DFT results

Q: What does DFT (r2SCAN) give for Pd6RhLi4P6 in Im-3m, No. 229?
A: The heat of formation is -0.64 eV atom⁻¹.

Task: estimate the DFT (r2SCAN) result for Zr3TaNi2 in Fd-3m.
Answer: heat of formation -0.22 eV atom⁻¹

Q: What does r2SCAN+rVV10 give for Fe2Te3Se in Pm, No. 6?
A: The theoretical energy gap is 0.34 eV.

Task: estimate the hybrid DFT (HSE06) result for NaFeS2 in I-42d.
Answer: theoretical energy gap 2.48 eV

Q: What does DFT (r2SCAN) give for a (001)-oriented surface of Al4Si3O12 in Pnma, No. 62 (remark: may be polar)?
A: The E_surf is 1.62 J m⁻².

Q: What does r2SCAN+U give for NiMgO2 in R-3m, No. 166 (temperature: 300) (remark: without scattering by spins)?
A: The lattice thermal conductivity along the most conductive direction at room temperature (BTE, r2SCAN+U) is 27.38 W/(m·K), the orientation-averaged κph at room temperature with all elements monoisotopic (Boltzmann transport, r2SCAN with a Hubbard U correction) is 27.38 W/(m·K), the a-axis lattice thermal conductivity κ_lat at room temperature (r2SCAN+U, phonon BTE) is 27.38 W/(m·K), the r2SCAN+U phonon thermal conductivity in the b direction at room temperature from the Boltzmann transport equation is 27.38 W/(m·K) and the c-axis lattice thermal conductivity at room temperature from the Boltzmann transport equation with r2SCAN+U is 22.67 W/(m·K).

Q: What does r2SCAN+rVV10 give for Ba2Ge4Te3Se7 in F-43m, No. 216?
A: The heat of formation is -0.76 eV atom⁻¹.

Q: What does DFT (r2SCAN) give for the (100) surface of GeSiC2 in P-4m2?
A: The E_surf is 2.96 J m⁻².

Experimentally, Ta3LaO9 (perovskite) has a band gap of 3.87 eV.
Q: What does hybrid DFT (HSE06) give for Ta3LaO9 in Pnma, No. 62?
A: The theoretical energy gap is 4.33 eV.

Task: estimate the PET-MAD, anharmonic (SCPH), on a structure that the potential relaxed and DFT didn't result for InPt2Sc in Fm-3m, No. 225 (temperature: 300).
Answer: static ω_min in the supercell (SCPH, ML potential, T = 300 K) -16 cm⁻¹, static ω of the softest cell-doubling phonon (T = 300 K, SCPH, ML potential) 30 cm⁻¹, degree of anharmonicity at room temperature with zero-point vibrations included (SCPH, ML potential) 0.50, lowest temperature of dynamical stability from SCPH with an MLIP 610 K and MLIP-based SCPH anharmonicity σ at room temperature excluding zero-point fluctuations 0.50

Task: estimate the DFT (r2SCAN) result for YAlB2O6 in R-3, No. 148.
Answer: crystallographic density Dx 3.98 g/cc, decomposition energy (negative if stable) 17 meV per atom and E_coh 6.88 eV atom⁻¹

Q: What does r2SCAN+rVV10 give for Ge4Re3Te3 in Im-3m, No. 229?
A: The heat of formation is 0.10 eV atom⁻¹.

Q: What does DFT (r2SCAN) give for SnZrN2 in R3m, No. 160?
A: The heat of formation is -0.76 eV atom⁻¹.

Task: estimate the DFT (r2SCAN) result for RbTaN2 in Pna21.
Answer: heat of formation -1.11 eV atom⁻¹

Task: estimate the DFT (r2SCAN) result for MnAl12 in Im-3.
Answer: bulk elastic modulus 82 GPa

Task: estimate the DFT (r2SCAN) result for a (102)-oriented surface of Al5Ga2In3Sb8As2 in P1, No. 1.
Answer: E_surf 0.59 J m⁻²

Task: estimate the DFT (r2SCAN) result for schiavinatoite (NbBO4) (temperature: 300, grain: 20).
Answer: phonon thermal conductivity along the c axis at room temperature from r2SCAN Boltzmann transport calculations 46.24 W/(m·K)

Experimentally, NbO2 (tetragonal, I41/a) has a shear modulus of 97.7 GPa (298 K, Hill average from single-crystal constants, ultrasonic pulse).
Q: What does DFT (r2SCAN) give for niobium dioxide in Pnma, No. 62?
A: The shear modulus μ is 42 GPa and the Young's modulus E is 101 GPa.

Task: estimate the DFT (r2SCAN) result for ZnMgO2 in P3m1, No. 156 (temperature: 300, grain: 20).
Answer: phonon thermal conductivity along the c axis at room temperature from r2SCAN Boltzmann transport calculations 35.41 W/(m·K)

Q: What does r2SCAN+U give for WSi2O6 in C2/c?
A: The crystallographic density Dx is 5.02 g/cc and the decomposition energy (negative if stable) is 84 meV per atom.

Q: What does PET-MAD, anharmonic (SCPH), on a structure that the potential relaxed and DFT didn't give for AlScN2 in Pna2_1, No. 33 (temperature: 300)?
A: The static ω_min in the supercell (SCPH, ML potential, T = 300 K) is 94 cm⁻¹, the static ω of the softest cell-doubling phonon (T = 300 K, SCPH, ML potential) is 105 cm⁻¹, the static frequency of the lowest-lying zone-centre optic mode, provided it is polar, at room temperature by SCPH with a machine-learning interatomic potential is 161 cm⁻¹, the degree of anharmonicity at room temperature with zero-point vibrations included (SCPH, ML potential) is 0.19, the vibrational contribution to the free energy at room temperature by SCPH with a machine-learned force field (MLFF) is 66.8 meV per atom and the lowest temperature of dynamical stability from SCPH with an MLIP is 0.0 K.

Q: What does DFT (r2SCAN) give for a (111)-oriented surface of Ga2ZnIr in P4_2/mnm, No. 136?
A: The E_surf is 1.28 J m⁻².

Q: What does DFT (r2SCAN) give for WSnMgBaO6 in R3m, No. 160?
A: The crystallographic density Dx is 6.99 g/cc and the E_coh is 5.69 eV atom⁻¹.

Q: What does DFT (r2SCAN) give for LiGeAsO5 in C2/m, No. 12?
A: The bulk elastic modulus is 74 GPa.

Q: What does DFT (r2SCAN) give for Tc2Mo3Si3 in Ibam, No. 72?
A: The crystallographic density Dx is 8.52 g/cc, the decomposition energy (negative if stable) is 32 meV per atom, the E_coh is 5.82 eV atom⁻¹ and the DOS at EF is 0.80 per eV per atom.

Task: estimate the DFT (r2SCAN) result for Sn2PbO6 in Pbcn, No. 60.
Answer: shear modulus μ 73 GPa and Young's modulus E 191 GPa

Q: What does r2SCAN+U give for Pt2NiO6 in C2/c, No. 15 (temperature: 300, grain: 50)?
A: The lattice thermal conductivity along the most conductive direction at room temperature (BTE, r2SCAN+U) is 40.94 W/(m·K), the orientation-averaged κph at room temperature with all elements monoisotopic (Boltzmann transport, r2SCAN with a Hubbard U correction) is 37.62 W/(m·K), the r2SCAN+U BTE 4ph share of heat-carrying phonon scattering at room temperature is 2.0 %, the thermal-conductivity-weighted median phonon mean free path Λ50 at room temperature (Boltzmann transport, r2SCAN with Hubbard U) is 298.2 nm, the a-axis lattice thermal conductivity κ_lat at room temperature (r2SCAN+U, phonon BTE) is 40.56 W/(m·K) and the r2SCAN+U phonon thermal conductivity in the b direction at room temperature from the Boltzmann transport equation is 31.38 W/(m·K).

Task: estimate the DFT (r2SCAN) result for Ta4C3S2 in R3m, No. 160.
Answer: mean atomic volume 13.9 Å³ per atom

Task: estimate the r2SCAN+rVV10 result for Au3AsS3 in P-3m1, No. 164.
Answer: mean atomic volume 26.9 Å³ per atom

Task: estimate the DFT (r2SCAN) result for LiSrO in P4/nmm.
Answer: width of the transparency window above the lowest plasmon 0.55 eV, width of the spectral range with hyperbolic behavior 1.24 eV, chroma C* 14, L* colour parameter 38, CIELAB a* 9 and CIE b* -10

Task: estimate the r2SCAN with the coupling to phonons result for Pb3Tm5Ge in P6_3/mcm, No. 193.
Answer: electronic specific heat coefficient γ calculated with r2SCAN 14.52 mJ/(mol K²)

Task: estimate the DFT (r2SCAN) result for LaCaSiI3 in P-3m1, No. 164.
Answer: mean atomic volume 36.6 Å³ per atom